First-principles data

Calculations on HBr/a-InGaZnO4 (coverage 1.7 nm⁻², clean starting surface) (1.16 nm² surface cell) with r2SCAN+rVV10 (remark: a rebuilt layer, which a real surface needn't reach; from a provisional projection; one patch of a glass that a learned potential made) yield a mean ICOHP of the intact back bonds to Ga, In before the modification (surface O bonded to 1 H of the added atoms) of -6.54 eV and a mean ICOHP of the intact back bonds to Ga, In after the modification (surface O bonded to 1 H of the added atoms) of -5.47 eV.
With optB88-vdW//rev-vdW-DF2, we obtain for an adlayer of atomic O on Al-terminated Al3Ti(110) (1.4 nm² cell) (remark: not checked against measurements; the surface itself rearranges; lies above a mixture of thinner and denser layers in rev-vdW-DF2; may be far too high, as forms that rebuild the surface were set aside) a ΔEf per adsorbate at 12.9 nm^-2 vs. O2(g), mean of -4.53 eV, a ΔEf per adsorbate at 15.0 nm^-2 vs. O2(g), mean of -4.55 eV and a ΔEf per adsorbate at 17.1 nm^-2 vs. O2(g), mean of -4.57 eV.
With r2SCAN+rVV10, we obtain for the etch step (*O)3SiF + FNO(g) → (*O)2SiF2 + *ONO (FNO breaking the Si-O back bond) on α-cristobalite SiO2(101) with 4.9 single silanols per nm² (1.63 nm² cell) a r(Si–F) for the newly formed bond, product of 1.57 Å and a r(O–N) for the newly formed bond, product of 1.57 Å.
Calculations on thermally activated (plasma-free) ALD of NiSi2 on NiSi2(111) with Si termination, half-cycles in the order Ni(PF3)4, SiH3Cl (doses: 10 Pa for 2 s then 100 Pa for 10 s, with 5 s purges) with a mean-field microkinetic model on rev-vdW-DF2 (worse than guessing on published processes) (remark: this model missed its lab check; no growth of NiSi2; that may be false, as this functional puts deposition too far uphill) yield a net growth per cycle of nickel at a deposition temperature of 100 °C of 0.00 atoms/nm², a net growth per cycle of silicon at a deposition temperature of 100 °C of 0.00 atoms/nm², a net growth per cycle of nickel at a deposition temperature of 200 °C of 0.00 atoms/nm², a net growth per cycle of silicon at a deposition temperature of 200 °C of 0.00 atoms/nm², a net growth per cycle of nickel at a deposition temperature of 300 °C of 0.00 atoms/nm² and a net growth per cycle of silicon at a deposition temperature of 300 °C of 0.00 atoms/nm².
Calculations on gadolinium and niobium co-doped ZrO2, monoclinic P21/c polymorph, 3.12% and 3.12% of cation sites respectively (zero external stress, random alloy modelled by one Zr30GdNbO64 SQS) with r²SCAN (remark: not checked against measurements; 4f levels left out) yield a computed E_gap (counting any defect levels) of 3.47 eV.
With one-shot HSE06 on r2SCAN+rVV10 orbitals and geometries, we obtain for a slab model of the orthorhombic Pca21 HfO2 (001) surface (free-standing, 4 cation layers) (P ∥ c, 2 H2O(ads) per face and 1 H⁺ transferred (+ face → − face) per 26 Å² cell) (remark: not checked against measurements; rough, as the bare film leaves this phase) a H2O adsorption energy per cell relative to the bare film (negative = favorable) of -5.019 eV.
With ωB97M-V/SMD//B3LYP-D4, we obtain for the aqueous cleavage of the Si-Si bond of SiH2-SiH2 in the ring SiH2(SiH2)4 (a cluster model of amorphous silicon) by F⁻ (associative pathway, 3 additional explicit waters, etchant concentration 1 mol/L) (remark: this method missed its lab check) an electronic energy of the reactant complex relative to the isolated reactants of -44.2 kJ/mol, a relative electronic energy of TS1 (Si–F bond forming, separated reactants = 0) of -11.3 kJ/mol, an electronic energy of INT1 (adduct) relative to the isolated reactants of -19.4 kJ/mol, a relative electronic energy of the second intermediate (bond cleaved, new group at the center, separated reactants set to zero) of 6.4 kJ/mol, an electronic energy of the third intermediate relative to the separated reactants (with the bond broken and a new group on the center) of -1.1 kJ/mol and an electronic energy of TS4 (H transfer) relative to the separated reactants of 20.9 kJ/mol.
Calculations on the elementary step CH2CN* → CH2* + CN* on Si-terminated IrSi(011) (b < a < c setting) with harmonic transition-state theory on RPBE//rev-vdW-DF2 (remark: the barrier may be far too high, as the path may not begin at the reactant's lowest pose) yield a log10 of the forward rate constant in s⁻¹ at 200 °C of -4.7, a log10 of the forward rate constant in s⁻¹ at 300 °C of -1.7, a log10 of the forward rate constant in s⁻¹ at 400 °C of 0.4 and a log10 of the reverse rate coefficient in s⁻¹ per surface site at 300 °C, for unit coverages of the reacting species of 4.7.